First-principles data

Q: What does PBE give for the (0001) surface of Cu2HfP2 (P-3m1) (12.1 Å film)?
A: The density of states within about 0.2 eV of the Fermi level is 0.166 states/eV per atom.

Task: estimate the PBEsol result for HfNb₂TiC₄ (C2/m).
Answer: density of states within about 0.2 eV of the Fermi level 0.315 states/eV per atom

Task: estimate the PBEsol result for a thin film exposing the (110) face of NiAl (~10 Å thick, outermost Al replaced by Sn).
Answer: density of states within about 0.2 eV of the Fermi level 0.544 states/eV per atom

Q: What does AM05 give for a (001) film of InTe (about 9 Å thick, with Cd for the outermost In)?
A: The density of states within about 0.2 eV of the Fermi level is 0.395 states/eV per atom.

Q: What does PW91 give for a (0001) film of Te (about 12 Å thick, with Se for the outermost Te) (remark: doubtful)?
A: The density of states within about 0.2 eV of the Fermi level is 0.086 states/eV per atom.

Task: estimate the LDA result for CaBi₂ (Cmcm) (remark: doubtful).
Answer: density of states within about 0.2 eV of the Fermi level 0.402 states/eV per atom

Task: estimate the WC result for the (100) face of LiAg₃ (I4/mmm) (8.0 Å thick) (remark: doubtful: the k-mesh, or the interpolation on it, may be too coarse).
Answer: density of states within about 0.2 eV of the Fermi level 0.442 states/eV per atom

Task: estimate the rev-vdW-DF2 result for the (100) face of monoclinic WP₂ (14.9 Å thick).
Answer: density of states within about 0.2 eV of the Fermi level 0.448 states/eV per atom

Task: estimate the WC result for the (11-20) surface of ZnSnCTe (R3m) (5.7 Å film).
Answer: density of states within about 0.2 eV of the Fermi level 0.377 states/eV per atom

Q: What does PBE give for PbTiTe₃ (R3m)?
A: The density of states within about 0.2 eV of the Fermi level is 0.540 states/eV per atom.

Task: estimate the PW91 result for a (001) film of TaAl12 (about 8 Å thick) (remark: doubtful).
Answer: density of states within about 0.2 eV of the Fermi level 0.403 states/eV per atom

Task: estimate the PBE result for the (101̄0) face of NiFe (R3̄m) (4.3 Å thick).
Answer: density of states within about 0.2 eV of the Fermi level 1.095 states/eV per atom, spin polarisation near the Fermi level -71.15 % and largest spin moment on one atom 2.972 μB